LAK on r²SCAN geometries predicts that F-43m GaAs containing 3.4×10²⁰ cm⁻³ of Sb_As defects (1.56% of As sites) (neutral dopants arranged periodically, fixed undoped r2SCAN cell, without spin-orbit interaction) (remark: not checked against measurements) has an impurity scattering potential for electrons (rms matrix element times cell volume) at q = 0.96 Å⁻¹ and 0.43 eV from the conduction band edge of 44 eV Å³.
LAK on r²SCAN+rVV10 geometries gives HfS2 (P-3m1) with Nb on 2.08% of the Hf sites (3.1×10²⁰ cm⁻³) (bulk layered crystal, periodic array of neutral dopants, at the undoped r2SCAN+rVV10 lattice, site symmetry 2/m, no spin-orbit coupling) (remark: not checked against measurements; another form is close in energy, and other methods may prefer it; other states lie between the host-like edges) a computed change in the gap between the host-like VBM and CBM on doping of -0.014 eV.
r²SCAN gives ZrN [Fm$\bar{3}$m] (uniaxial tension along [111] superimposed on a constant hydrostatic tensile stress of 2 GPa, other stress components relaxed, stress and strain relative to the hydrostatic state) (remark: past the first instability in r2SCAN) an ε$_{trans}$ (⊥ load, ⊥ [1$\bar{1}$0]) at ε$_{axial}$ = +20% of -3.6 %, an ε$_{trans}$ (⊥ load, ⊥ [1$\bar{1}$0]) at ε$_{axial}$ = +22.5% of -3.7 %, an ε$_{trans}$ (⊥ load, ⊥ [1$\bar{1}$0]) at ε$_{axial}$ = +25% of -3.8 %, an ε$_{trans}$ (⊥ load, ⊥ [1$\bar{1}$0]) at ε$_{axial}$ = +27.5% of -3.9 %, an ε$_{trans}$ (⊥ load, ⊥ [1$\bar{1}$0]) at ε$_{axial}$ = +30% of -4.0 % and an ε$_{trans}$ (⊥ load, ⊥ [1$\bar{1}$0]) at ε$_{axial}$ = +32.5% of -4.0 %.
RPBE//r²SCAN+rVV10 predicts that the reaction Sn(OCH3)* + F* + Si(CH3)3(OCH3)(g) → Sn(OCH3)2* + SiF(CH3)3(g) at a top Sn atom (originally bonded to 6 F) on SnF$_4$ (001) (periodic surface cell, 1.65 nm² in area) (remark: not checked against measurements) has a ΔE of ligand uptake of -0.21 eV.
HSE06-D3(BJ)//r²SCAN+rVV10 gives the etch step *ZrF2 + *O + HF(g) → *ZrF2-F + *O-H (HF splitting its H-F bond; once the site has reacted with 2 HF) on bare monoclinic ZrO2(001) (1.07 nm² cell) (remark: not checked against measurements; other bonds change too; the surface is metastable, as it has a lower form) an E(product) − E(separated reactants) at the best site found of -1.42 eV.
rev-vdW-DF2 gives the reaction W(CO)6(g) + 2 (CH3)3CNH2(g) → W(s) + 11/4 CH3C(CH2)CH3(g) + 3 CO2(g) + N2(g) (remark: this method missed its lab check, putting depositions too far uphill) a reaction energy (electronic) of -0.05 eV, a thermodynamic driving force as ΔG of reaction at 200 °C, each gas at 1 bar of -2.66 eV, a thermodynamic driving force as ΔG of reaction at 300 °C, each gas at 1 bar of -3.15 eV and a thermodynamic driving force as ΔG of reaction at 400 °C, each gas at 1 bar of -3.65 eV.
HSE gives As$_\text{i}$ in zinc-blende ZnS (remark: a lower state may be missing; a charge may not be stable; the host's gap may be too narrow; the guest may have taken a host atom's site; this method missed its lab check) a (3+/2+) charge transition level above the VBM of 0.65 eV, a (3+/2+) charge transition level below the CBM of 2.73 eV, a (2+/+) charge transition level above the VBM of 0.65 eV and a (2+/+) charge transition level below the CBM of 2.73 eV.
HSE06 on r²SCAN+rVV10 geometries gives Sc-doped, O-deficient tetragonal HfO$_2$ (P42/nmc) with Sc on 6.25% of cation sites and compensating vacancies on 1.56% of O sites (on a (001) polar-phase template at 0% epitaxial strain, in its own energetically favored orientation, one Hf$_{30}$Sc$_2$O$_{63}$ quasirandom configuration) (remark: not checked against measurements; the tetragonal cell is distorted, and is tetragonal only on average) a highest occupied state relative to that of the polar Pca2_1 film (anion alignment) of -0.09 eV and a ΔE$_C$ relative to the polar Pca21 film (aligned at the anions) of 0.53 eV.
r²SCAN predicts that Cr$_\text{Mg}$ in MgO [Fm$\bar{3}$m] (total magnetic moment 2 μB for q = +2 and 3 μB for q = +1) (remark: such energies were too low in their lab check) has a vertical PL energy, conduction band electron captured by the defect at q = +2 of 4.40 eV and a vertical valence-band-to-defect transition energy, initial charge +2 of 1.29 eV.
HSE06 on r²SCAN geometries gives an O atom (bonded to 1 In and 3 Zn; 2.22 Å from the defect) at an O vacancy with one H 2.4 Å away (charge -1; as H on metal; the missing O was bonded to 1 In and 3 Zn; the metals nearest to the vacant site are In at 1.7 Å, Zn at 1.8 Å, Zn at 2.0 Å, Zn at 2.3 Å and In at 3.3 Å) in non-crystalline In-Zn oxide of metal composition In:Zn = 1:3 (remark: such values missed their lab check; a learned potential made the glass; it may ionize in a larger cell; metals trap two of the electrons, and in HSE06 such forms are almost never as stable as charge +1) a ¹⁷O quadrupolar coupling constant C_Q of -1.82 MHz.
HSE predicts that the V$_\text{O}$–F$_\text{O}$ pair in hafnon (HfSiO$_4$) (charge -2, spin 1/2, about Cs symmetry, nucleus: O with 1 Si at 1.75 Å and 2 Hf at 2.08 to 2.20 Å, 3.91 Å from the atom with the most spin, mean of 2 alike) has a ¹⁷O hyperfine coupling (A$_{xx}$ + A$_{yy}$ + A$_{zz}$)/3 of -22.2 MHz, an axial component of the ¹⁷O hyperfine tensor, (A∥ − A$_{iso}$)/2 of -1.58 MHz, a Voronoi spin population of the atom of 0.014 electrons, a net s-electron spin within the atom's projector augmented-wave sphere of 0.002 electrons and a p contribution to the site's PAW-sphere spin magnetisation of 0.005 electrons.
HISS gives the H$_\text{i}$–W$_\text{Hf}$ pair in m-HfO$_2$ (total magnetization (μB): 2 for q = +1, 1 for q = 0, metastable minimum for q = +1) (remark: the carrier changes its orbital on the way; one vibration describes it poorly; the host also self-traps holes; such barriers missed their lab check, and real ones can be far lower) a classical h⁺ capture barrier (CCD curve crossing, q$_{initial}$ = 0) of 0.28 eV and a ΔE$_b$ for h⁺ capture (Marcus), initial charge state 0 of 0.15 eV.
GGA-PBEsol gives the band of the antisymmetric Hf-O stretch of O bonded to Hf and three La (mixed with the antisymmetric La-O stretch of O bonded to Hf and three La; one mode per cell) at the reacting site after the step O-H* + O-HfCl3* → (O)2HfCl2* + HCl (earlier: HfCl4 binds at O-H and loses Cl as HCl) on hydroxyl-terminated hexagonal La$_2$O$_3$(0001) with a surface OH density of 10.0 nm⁻² (computational cell 1.2 nm² in area) (remark: such values missed their lab check in r2SCAN+rVV10; one of several forms of this termination; the product may have lower forms; less sure, as it couples to atoms that were held) a harmonic frequency ω of 515 cm^-1.
RPBE on r²SCAN geometries gives Ag$_\text{Mo}$ in Mo$_3$Al [Pm$\bar{3}$n] (remark: not checked against measurements) a heat of solution of silver (references: bulk Ag and bulk Mo) of 2.39 eV.
r²SCAN gives rock salt AlN with Zn on 12.5% of the cation sites and Sn on 12.5% of the cation sites (stress-free, one quasi-random Al36Zn6Sn6N48 cell) (remark: the same calculation in r2SCAN+rVV10 missed its lab check) an E − E$_{wz}$ of 442.6 meV per formula unit.
harmonic transition-state theory on rev-vdW-DF2 gives the reaction CH3CH2I* → CH2CH2I* + H* on Mo(110) precovered with 2.3 (Cp) per nm² (1.75 nm² cell) (remark: this method missed its lab check on clean surfaces' barriers; an adsorbed state may be short-lived; the saddle is mainly another motion than the bond's breaking; further bonds break past the saddle) a 300 °C reverse rate constant per site at unit coverages, log10(k/s⁻¹) of 12.8.
PW6B95-D3(BJ)//ωB97X-D3(BJ) gives the gas-phase ligand exchange between V(N(CH$_3$)$_2$)4 and Si$_2$H$_6$ yielding VH(N(CH$_3$)$_2$)3 and CH$_3$N(CH$_3$)SiH$_2$SiH$_3$ (remark: not checked against measurements) a 298 K reaction enthalpy of 59.3 kJ mol⁻¹.
ωB97M-V/SMD//B3LYP-D4 gives the aqueous cleavage of the Ge-N bond of Ge(OH)3-NHGeH3 (a cluster model of germanium oxynitride) by H2O2 (keeping its O-O bond) (3 added explicit waters, c(etchant) = 1 mol/L, along the associative path) (remark: this method missed its lab check) a Gibbs free energy of association of the separated reactants into the reactant complex at 25 °C of 19.1 kJ mol⁻¹, a ΔG(separated reactants → TS1) for Ge-O formation with 2 H transfers at 25 °C of 50.4 kJ mol⁻¹, a ΔG of the first intermediate (adduct) vs. separated reactants at 25 °C of -3.8 kJ mol⁻¹, a relative free energy ΔG of transition state 2 (Ge–O bond making accompanied by 3 H transfers) at 25 °C with the separated reactants taken as zero of 49.5 kJ mol⁻¹, a relative Gibbs energy of the adduct INT2 (25 °C, separated reactants as zero) of 19.0 kJ mol⁻¹ and a Gibbs free energy of TS3 (Ge-O bond cleavage) relative to the separated reactants at 25 °C of 26.7 kJ mol⁻¹.
r²SCAN predicts that an O atom (bonded to 1 Si at 1.60 Å and 1 Ti at 1.82 Å with an angle of 155°; bonded to the added Ti; 3.8 Å into the amorphous SiO2 from the electrode's outer plane) at Ti on Si's site (2.6 Å into the amorphous SiO2 from the electrode's outer plane) in a stack of Ru(0001)/a-SiO$_2$/Ru(0001) MIM structure with 1.1 added oxygen atoms per nm² (remark: one small model of the interface) has an oxygen net charge from Bader partitioning of the ground-state density of -1.45 e and an electron accumulation on the atom upon its core ionization, counted over bands within approx. 1 eV of the Fermi level of 0.00.
r²SCAN+rVV10 predicts that a single Mo adatom at an A step (with a square microfacet) of Pt(111) (remark: the adatom is metastable, as it's lower once it enters or rearranges the surface; functionals disagree on its spin; the slab's magnetism may be an artefact) has an energy at the lower step edge relative to the terrace of -1.513 eV.
TASK gives O interstitial near SiO$_2$ on both polar faces of Al$_{0.25}$Ga$_{0.75}$N (0.5 Å into the amorphous SiO2 from interface 2, the N face, (000-1), of Al0.25Ga0.75N against SiO2, bonded to 2 Si at charge 0, bonded to 1 Ga + 1 Si at charge -2) (remark: one site in one model; shallow levels aren't counted; the defect moves or rebonds away from this site; its depth differs with its charge) a stable charge state q at E$_F$ = E$_V$ (Al$_{0.25}$Ga$_{0.75}$N) of 0.00 e and a lowest-energy charge state with the Fermi level at the Al$_{0.25}$Ga$_{0.75}$N CBM of -2 e.
binary-encounter-Bethe (BEB) theory on G0W0 levels//ωB97X-D3(BJ) predicts that gaseous Ge(SH) (name: (sulfanyl)germanium) (remark: this method missed its lab check) has a maximum of the total ionization cross section σ$_{ion}$(E) for electron collisions of 8.77 Å².
rev-vdW-DF2 gives the band of the O-H stretch of weakly hydrogen-bonded OH bonded to Si (the higher in wavenumber of 2 such; 2 modes per cell) at the reacting site before the step Hf-O-H* + HfCl4 → Hf-O-HfCl3* + HCl (earlier: HfCl4 binds at O-H and loses Cl as HCl, then H2O replaces the grafted group's Cl with OH, releasing HCl (three times)) on α-cristobalite SiO$_2$(101) with a single-silanol density of 4.9 nm⁻² (computational cell 1.6 nm² in area) (remark: not checked against measurements) an integrated IR absorption intensity per cell, polarised along the surface normal of 16 km/mol.
harmonic transition-state theory on RPBE//rev-vdW-DF2 predicts that SiCl$_3$OCH(CH$_3$)$_2$* dissociating to CH$_3$CH(CH$_3$)O* + SiCl$_3$* on Si/Ti-terminated C54 TiSi$_2$(131) in the a < b < c axis convention (remark: the path may rise further; a lower path, on which other bonds change too, may exist; only an estimate, as no saddle converged; further bonds break past the saddle; the reactant is unbound in this method, so this means little) has a log10 of the forward rate constant in s⁻¹ at 200 °C of 2.0, a log10 of the forward rate constant in s⁻¹ at 300 °C of 3.7 and a log10 of the forward rate constant in s⁻¹ at 400 °C of 4.9.
PBEsol ΔSCF on r²SCAN+rVV10 geometries gives a C atom (in C3H9Si; bonded to 3 H and Si; one of 3 alike) of reacted SiMe3Cl (split into C3H10OSi (with OH from the slab, with no bond to the surface) and Cl (on Zn)) on hydroxylated ZnO(10$\bar{1}$0) surface of wurtzite with 3.0 terminal OH, 3.0 bridging OH and 3.0 H$_2$O molecules per nm² (surface coverage 0.75 nm⁻²) (remark: not checked against measurements; other products may be lower) a ΔBE(C 1s) vs. C bonded to 3 H and 1 Si in Me3SiCl(g) of -1.38 eV.
binary-encounter-Bethe (BEB) theory on G0W0 levels//ωB97X-D3(BJ) predicts that gaseous 1,3-C4F6 (name: hexafluoro-1,3-butadiene) (remark: not checked against measurements) has a σ$_{ion}$ (total, electron impact, 100 eV) of 13.2 Å², a σ$_{ion}$ (total, electron impact, 200 eV) of 12.0 Å², a σ$_{ion}$ (total, electron impact, 500 eV) of 7.91 Å² and a σ$_{ion}$ (total, electron impact, 1000 eV) of 5.03 Å².
r²SCAN+rVV10 gives a Ti atom (bonded to 4 N, and to Ge of the surface) of intact adsorbed Ti(NMe2)4 on clean (100) surface of germanium with p(2×2) ordering of buckled dimers (surface coverage 0.78 nm⁻²) a shortest Ti–N bond length of 1.90 Å, a longest Ti–N bond of 2.25 Å, a Ti–Ge bond length to the surface of 2.82 Å and a vertical offset Δz from the highest non-H atom of the pre-adsorption surface of 1.9 Å.
HSE predicts that an N dangling bond (backed by two Si and one Ga) near the interface of Si3N4 on the polar faces of GaN (1.3 Å into the amorphous Si3N4 from interface 1, the Ga face, (0001), of GaN against Si3N4) (remark: one site in one model) has a net spin moment of the cell at charge -1 of 0.00 μ_B, a nearest-neighbour distance of the N atom (N–Si), q = -1 of 1.721 Å and an IAO charge of the N atom, charge state -1 of -1.02 e.
HSE06 on r²SCAN geometries gives Ge on Al's site at the perfect basal screw dislocation in AlN [P63mc] (Burgers vector 1/3⟨11-20⟩, line along ⟨11-20⟩, core structure: shuffle set, in the middle of a six-membered ring, one defect per 12.4 Å of line) (remark: the same calculation in r2SCAN missed its lab check in Si) an E$_b$ to the dislocation (E$_b$ > 0 attractive), E$_F$ − E$_{VBM}$ = 0.27 eV of 0.12 eV and an E$_b$ to the dislocation (E$_b$ > 0 attractive), E$_F$ − E$_{VBM}$ = 5.28 eV of 2.12 eV.
optB88-vdW//rev-vdW-DF2 gives Rh(Me-amd)(CO)2 adsorbed on Rh(111) precovered with 7.6 CO per nm² (1.57 nm² cell, Me-amd: N,N'-dimethylacetamidinate) (remark: the same calculation in rev-vdW-DF2 missed its lab check on clean surfaces) a binding energy to the surface (negative if bound) of -2.60 eV.
rev-vdW-DF2 predicts that a single zirconium solute atom on a substitutional site 4.7 Å below the (111) surface of aluminum (remark: this method missed its lab check on pure metals) has an energy to replace one aluminum atom with zirconium using the elemental solids as reservoirs of -1.39 eV.
PBEsol on rescaled r²SCAN geometries (VASP) gives Ta substituting for Sc at the (111) antiphase boundary in Al$_3$Sc [Pm$\bar{3}$m] (with a 1/2[1$\bar{1}$0] translation across the fault, measured from the value at its bulk site) (remark: not checked against measurements; the reference site may not be converged) a site energy at 1.2 Å from the fault center with 11 Al and 1 Sc neighbors of -0.467 eV and an E$_{site}$ at d = 3.5 Å from the fault center (next to 12 Al) of -0.093 eV.